Computed values

At the LAK on r2SCAN geometries level, an O vacancy holding one H (charge 0; as H on metal; the missing O was bonded to 3 Ga; nearest metals Ga at 1.7 Å, Ga at 1.9 Å, Ga at 2.2 Å, Ga at 3.0 Å and Zn at 3.4 Å) in a-InGaZnO₄ model prepared by cooling at 3 K/ps (remark: not checked against measurements; a learned potential made the glass; this form is never the stable one in HSE06) shows a standard deviation of the whole ESR pattern from In, Ga and H hyperfine splittings of 64.5 mT, a standard deviation of the whole ESR pattern from In, Ga and H hyperfine splittings (without the nucleus that adds most) of 29.2 mT and a participation ratio of the spin (as a share of a cell of about 170 atoms) of 0.058. At the G0W0@ωB97X-D3(BJ)//ωB97X-D3(BJ) level, gaseous Ir(PF3)4 (name: tetrakis(trifluorophosphine)iridium) (remark: not checked against measurements) shows a binding energy of occupied level 1 (counted from the highest, with levels of like energy grouped) of 7.9 eV, a binding energy of occupied level 2 (counted from the highest, with levels of like energy grouped) of 9.5 eV, a binding energy of occupied level 3 (counted from the highest, with levels of like energy grouped) of 9.8 eV, a binding energy of occupied level 4 (counted from the highest, with levels of like energy grouped) of 10.1 eV, a binding energy of occupied level 5 (counted from the highest, with levels of like energy grouped) of 10.4 eV and a binding energy of occupied level 6 (counted from the highest, with levels of like energy grouped) of 11.8 eV. According to r2SCAN on r2SCAN+rVV10 geometries, a Si atom (in Cl2H3N2Si; bonded to N and 2 Cl, and to N of the surface) of the adsorbed product of the step N-SiCl3* + N2H4 → N-SiCl2(NHNH2)* + HCl (earlier: SiCl4 binds at N-H and loses Cl as HCl) on β-Si₃N₄(0001) surface with 6.0 NH₂ and 6.0 NH groups per nm² (θ = 0.67 nm⁻²) (remark: the product may have lower forms) has a Bader charge of Si (ground state) of 3.00 e, a Bader charge of Si (with the core hole, counting its charge) of 2.74 e and an adsorbate's gain of Bader electrons with the core hole (which overstates the charge transfer) of 0.36. At the r2SCAN+rVV10//rev-vdW-DF2 level, the elementary step PtF₆* → PtF₅* + F* on the H-precovered (2.5 per nm²) Si-terminated PtSi(011) surface, axes b < a < c (surface cell area 1.58 nm²) (remark: the same calculation in rev-vdW-DF2 missed its lab check on clean surfaces' barriers; any barrier to entering the layer is left out; further bonds break past the saddle) shows an energy of the transition state relative to the gas-phase reactant of -7.22 eV.